Computed values

pair of neutral Be and Ag atoms in vacuum, lowest potential curve found, separated-atom asymptote set to zero by scalar-relativistic MP2 (remark: not checked against measurements) -> pair potential V(r) at r = 0.4 Å 757.0 eV, pair potential V(r) at r = 0.45 Å 548.6 eV, pair potential V(r) at r = 0.5 Å 408.8 eV, pair potential V(r) at r = 0.6 Å 241.3 eV, pair potential V(r) at r = 0.7 Å 147.3 eV, pair potential V(r) at r = 0.8 Å 89.03 eV
an isolated pair of neutral Sc and Au atoms, lowest electronic state found, relative to the separate atoms by scalar-relativistic ωB97M-V (remark: not checked against measurements) -> pair potential V(r) at r = 0.7 Å 708.0 eV, pair potential V(r) at r = 0.8 Å 414.4 eV, pair potential V(r) at r = 0.9 Å 250.6 eV, pair potential V(r) at r = 1 Å 155.8 eV, pair potential V(r) at r = 1.1 Å 98.56 eV, pair potential V(r) at r = 1.2 Å 62.88 eV
pair of neutral He and Mg atoms in vacuum, lowest potential curve found, separated-atom asymptote set to zero by scalar-relativistic Hartree-Fock (remark: not checked against measurements) -> pair potential V(r) at r = 1.2 Å 5.191 eV, pair potential V(r) at r = 1.3 Å 3.732 eV, pair potential V(r) at r = 1.4 Å 2.789 eV, pair potential V(r) at r = 1.5 Å 2.162 eV, pair potential V(r) at r = 1.6 Å 1.727 eV, pair potential V(r) at r = 1.8 Å 1.170 eV
pair of neutral P and W atoms in vacuum, lowest potential curve found, separated-atom asymptote set to zero by scalar-relativistic r2SCAN (remark: not checked against measurements) -> pair potential V(r) at r = 0.25 Å 10303.6 eV, pair potential V(r) at r = 0.3 Å 6556.9 eV, pair potential V(r) at r = 0.35 Å 4387.9 eV, pair potential V(r) at r = 0.4 Å 3048.0 eV, pair potential V(r) at r = 0.45 Å 2161.9 eV, pair potential V(r) at r = 0.5 Å 1553.7 eV
isolated neutral He–He atom pair, lowest potential curve found, separated-atom asymptote set to zero by scalar-relativistic CCSD(T) (remark: the same calculation in r2SCAN missed its lab check on noble gases' repulsion below 80 eV; less sure, as one determinant describes the pair poorly) -> pair potential V(r) at r = 0.4 Å 41.20 eV
an isolated pair of neutral Na and Mn atoms, lowest electronic state found, relative to the separate atoms by scalar-relativistic PBE0 (remark: not checked against measurements) -> pair potential V(r) at r = 2.8 Å -0.117 eV
pair of neutral K and Ba atoms in vacuum, lowest potential curve found, separated-atom asymptote set to zero by scalar-relativistic Hartree-Fock (remark: not checked against measurements) -> pair potential V(r) at r = 0.6 Å 1043.4 eV, pair potential V(r) at r = 0.7 Å 636.7 eV, pair potential V(r) at r = 0.8 Å 417.2 eV, pair potential V(r) at r = 0.9 Å 287.2 eV, pair potential V(r) at r = 1 Å 201.4 eV, pair potential V(r) at r = 1.1 Å 141.0 eV
pair of neutral He and Bi atoms in vacuum, lowest potential curve found, separated-atom asymptote set to zero by scalar-relativistic PBE0 (remark: not checked against measurements; lacks spin-orbit coupling, which matters here) -> pair potential V(r) at r = 3.25 Å 0.038 eV
an isolated pair of neutral He and Tc atoms, lowest electronic state found, relative to the separate atoms by scalar-relativistic r2SCAN (remark: not checked against measurements) -> pair potential V(r) at r = 0.3 Å 777.1 eV, pair potential V(r) at r = 0.35 Å 550.1 eV, pair potential V(r) at r = 0.4 Å 394.2 eV, pair potential V(r) at r = 0.45 Å 285.7 eV, pair potential V(r) at r = 0.5 Å 209.8 eV
pair of neutral Si and S atoms in vacuum, lowest potential curve found, separated-atom asymptote set to zero by scalar-relativistic ωB97M-V (remark: not checked against measurements) -> pair potential V(r) at r = 0.4 Å 1099.7 eV, pair potential V(r) at r = 0.45 Å 807.7 eV, pair potential V(r) at r = 0.5 Å 594.9 eV, pair potential V(r) at r = 0.6 Å 340.3 eV, pair potential V(r) at r = 0.7 Å 208.6 eV, pair potential V(r) at r = 0.8 Å 134.9 eV
pair of neutral C and Ca atoms in vacuum, lowest potential curve found, separated-atom asymptote set to zero by scalar-relativistic PBE0 (remark: not checked against measurements) -> pair potential V(r) at r = 0.35 Å 811.7 eV, pair potential V(r) at r = 0.4 Å 585.3 eV, pair potential V(r) at r = 0.45 Å 437.2 eV, pair potential V(r) at r = 0.5 Å 334.9 eV, pair potential V(r) at r = 0.6 Å 200.1 eV, pair potential V(r) at r = 0.7 Å 116.2 eV
pair of neutral Tc and W atoms in vacuum, lowest potential curve found, separated-atom asymptote set to zero by scalar-relativistic CCSD(T) (remark: not checked against measurements; lacks spin-orbit coupling, which matters here) -> pair potential V(r) at r = 1.1 Å 129.1 eV, pair potential V(r) at r = 1.2 Å 73.83 eV, pair potential V(r) at r = 1.3 Å 41.32 eV, pair potential V(r) at r = 1.4 Å 21.45 eV, pair potential V(r) at r = 1.5 Å 9.475 eV, pair potential V(r) at r = 1.6 Å 2.520 eV
pair of neutral Zr and Os atoms in vacuum, lowest potential curve found, separated-atom asymptote set to zero by scalar-relativistic PBE0 (remark: not checked against measurements; lacks spin-orbit coupling, which matters here) -> pair potential V(r) at r = 1.8 Å -3.842 eV, pair potential V(r) at r = 2 Å -5.289 eV
pair of neutral He and Pb atoms in vacuum, lowest potential curve found, separated-atom asymptote set to zero by scalar-relativistic MP2 (remark: not checked against measurements; lacks spin-orbit coupling, which matters here) -> pair potential V(r) at r = 2 Å 0.502 eV, pair potential V(r) at r = 2.2 Å 0.206 eV, pair potential V(r) at r = 2.4 Å 0.071 eV, pair potential V(r) at r = 2.6 Å 0.013 eV
an isolated pair of neutral Li and In atoms, lowest electronic state found, relative to the separate atoms by scalar-relativistic ωB97M-V (remark: not checked against measurements) -> pair potential V(r) at r = 2.4 Å -0.542 eV
pair of neutral C and Br atoms in vacuum, lowest potential curve found, separated-atom asymptote set to zero by scalar-relativistic ωB97M-V (remark: not checked against measurements) -> pair potential V(r) at r = 0.9 Å 63.39 eV, pair potential V(r) at r = 1 Å 37.13 eV, pair potential V(r) at r = 1.1 Å 20.55 eV, pair potential V(r) at r = 1.2 Å 10.29 eV, pair potential V(r) at r = 1.3 Å 4.078 eV, pair potential V(r) at r = 1.4 Å 0.399 eV
pair of neutral Li and Br atoms in vacuum, lowest potential curve found, separated-atom asymptote set to zero by scalar-relativistic LDA (remark: not checked against measurements) -> pair potential V(r) at r = 0.8 Å 57.09 eV, pair potential V(r) at r = 0.9 Å 38.09 eV, pair potential V(r) at r = 1 Å 25.70 eV, pair potential V(r) at r = 1.1 Å 16.72 eV, pair potential V(r) at r = 1.2 Å 10.06 eV, pair potential V(r) at r = 1.3 Å 5.228 eV
pair of neutral Se and Rh atoms in vacuum, lowest potential curve found, separated-atom asymptote set to zero by scalar-relativistic MP2 (remark: not checked against measurements) -> pair potential V(r) at r = 1.8 Å -1.579 eV, pair potential V(r) at r = 2 Å -3.512 eV
pair of neutral F and Sb atoms in vacuum, lowest potential curve found, separated-atom asymptote set to zero by scalar-relativistic r2SCAN (remark: not checked against measurements) -> pair potential V(r) at r = 1.1 Å 43.38 eV, pair potential V(r) at r = 1.2 Å 23.82 eV, pair potential V(r) at r = 1.3 Å 11.83 eV, pair potential V(r) at r = 1.4 Å 4.606 eV, pair potential V(r) at r = 1.5 Å 0.336 eV, pair potential V(r) at r = 1.6 Å -2.111 eV
pair of neutral Ga and Mo atoms in vacuum, lowest potential curve found, separated-atom asymptote set to zero by scalar-relativistic LDA (remark: not checked against measurements) -> pair potential V(r) at r = 0.7 Å 595.5 eV, pair potential V(r) at r = 0.8 Å 352.8 eV, pair potential V(r) at r = 0.9 Å 219.4 eV, pair potential V(r) at r = 1 Å 139.4 eV, pair potential V(r) at r = 1.1 Å 89.14 eV, pair potential V(r) at r = 1.2 Å 57.19 eV
pair of neutral Ge and Zr atoms in vacuum, lowest potential curve found, separated-atom asymptote set to zero by scalar-relativistic CCSD(T) (remark: not checked against measurements) -> pair potential V(r) at r = 0.4 Å 3825.0 eV, pair potential V(r) at r = 0.45 Å 2733.3 eV, pair potential V(r) at r = 0.5 Å 2021.4 eV, pair potential V(r) at r = 0.6 Å 1093.9 eV, pair potential V(r) at r = 0.7 Å 610.2 eV, pair potential V(r) at r = 0.8 Å 365.5 eV
isolated neutral Si–Si atom pair, lowest potential curve found, separated-atom asymptote set to zero by scalar-relativistic LDA (remark: not checked against measurements) -> pair potential V(r) at r = 0.125 Å 10012.7 eV, pair potential V(r) at r = 0.15 Å 7362.3 eV, pair potential V(r) at r = 0.2 Å 4307.7 eV, pair potential V(r) at r = 0.25 Å 2704.7 eV, pair potential V(r) at r = 0.3 Å 1805.4 eV, pair potential V(r) at r = 0.35 Å 1275.4 eV
pair of neutral Ne and Lu atoms in vacuum, lowest potential curve found, separated-atom asymptote set to zero by scalar-relativistic LDA (remark: not checked against measurements) -> pair potential V(r) at r = 3.25 Å -0.033 eV
pair of neutral Ti and Ag atoms in vacuum, lowest potential curve found, separated-atom asymptote set to zero by scalar-relativistic CCSD(T) (remark: not checked against measurements) -> pair potential V(r) at r = 0.7 Å 559.3 eV, pair potential V(r) at r = 0.8 Å 326.5 eV, pair potential V(r) at r = 0.9 Å 199.4 eV, pair potential V(r) at r = 1 Å 125.8 eV, pair potential V(r) at r = 1.1 Å 80.94 eV, pair potential V(r) at r = 1.2 Å 52.54 eV
an isolated pair of neutral Cl and Ag atoms, lowest electronic state found, relative to the separate atoms by scalar-relativistic LDA (remark: not checked against measurements) -> pair potential V(r) at r = 0.25 Å 8465.8 eV, pair potential V(r) at r = 0.3 Å 5635.3 eV, pair potential V(r) at r = 0.35 Å 3886.3 eV, pair potential V(r) at r = 0.4 Å 2709.9 eV, pair potential V(r) at r = 0.45 Å 1946.0 eV, pair potential V(r) at r = 0.5 Å 1435.4 eV
pair of neutral Al and Se atoms in vacuum, lowest potential curve found, separated-atom asymptote set to zero by scalar-relativistic r2SCAN (remark: not checked against measurements) -> pair potential V(r) at r = 2 Å -3.729 eV
pair of neutral P and Cl atoms in vacuum, lowest potential curve found, separated-atom asymptote set to zero by scalar-relativistic MP2 (remark: not checked against measurements) -> pair potential V(r) at r = 0.15 Å 9227.1 eV, pair potential V(r) at r = 0.2 Å 5322.4 eV, pair potential V(r) at r = 0.25 Å 3346.0 eV, pair potential V(r) at r = 0.3 Å 2271.9 eV, pair potential V(r) at r = 0.35 Å 1652.0 eV, pair potential V(r) at r = 0.4 Å 1202.6 eV
pair of neutral C and O atoms in vacuum, lowest potential curve found, separated-atom asymptote set to zero by scalar-relativistic LDA (remark: not checked against measurements) -> pair potential V(r) at r = 0.05 Å 9976.1 eV, pair potential V(r) at r = 0.07 Å 6391.1 eV, pair potential V(r) at r = 0.1 Å 3839.2 eV, pair potential V(r) at r = 0.125 Å 2708.3 eV, pair potential V(r) at r = 0.15 Å 1989.2 eV, pair potential V(r) at r = 0.2 Å 1164.3 eV
pair of neutral La and Lu atoms in vacuum, lowest potential curve found, separated-atom asymptote set to zero by scalar-relativistic r2SCAN (remark: not checked against measurements; r2SCAN's free La atom has a configuration that isn't the lowest in CCSD(T)) -> pair potential V(r) at r = 1.8 Å 9.140 eV, pair potential V(r) at r = 2 Å 3.071 eV, pair potential V(r) at r = 2.2 Å 0.183 eV, pair potential V(r) at r = 2.4 Å -1.064 eV, pair potential V(r) at r = 2.6 Å -1.657 eV
an isolated pair of neutral P and In atoms, lowest electronic state found, relative to the separate atoms by scalar-relativistic ωB97M-V (remark: not checked against measurements) -> pair potential V(r) at r = 1.2 Å 46.95 eV, pair potential V(r) at r = 1.3 Å 30.90 eV, pair potential V(r) at r = 1.4 Å 20.16 eV, pair potential V(r) at r = 1.5 Å 12.85 eV, pair potential V(r) at r = 1.6 Å 7.852 eV, pair potential V(r) at r = 1.8 Å 2.236 eV
pair of neutral Ca and Zr atoms in vacuum, lowest potential curve found, separated-atom asymptote set to zero by scalar-relativistic PBE0 (remark: not checked against measurements) -> pair potential V(r) at r = 0.25 Å 8552.1 eV, pair potential V(r) at r = 0.3 Å 5640.7 eV, pair potential V(r) at r = 0.35 Å 3929.0 eV, pair potential V(r) at r = 0.4 Å 2714.0 eV, pair potential V(r) at r = 0.45 Å 1931.5 eV, pair potential V(r) at r = 0.5 Å 1421.5 eV
pair of neutral B and Cs atoms in vacuum, lowest potential curve found, separated-atom asymptote set to zero by scalar-relativistic r2SCAN (remark: not checked against measurements) -> pair potential V(r) at r = 0.2 Å 5258.4 eV, pair potential V(r) at r = 0.25 Å 3273.6 eV, pair potential V(r) at r = 0.3 Å 2161.3 eV, pair potential V(r) at r = 0.35 Å 1508.3 eV, pair potential V(r) at r = 0.4 Å 1097.5 eV, pair potential V(r) at r = 0.5 Å 618.5 eV